First-principles data

Compound & System & Functional & Remark & ¹⁷O C_Q [MHz] \\
\hline
a-InGaZnO$_4$ at a low density of 5.53 g/cm³ & O atom (bonded to 2 In and 1 Ga at 1.86 to 2.16 Å), pristine structure from quench run 1 & HSE06 on r2SCAN geometries & such values missed their lab check; a learned potential made the glass & 5.51 \\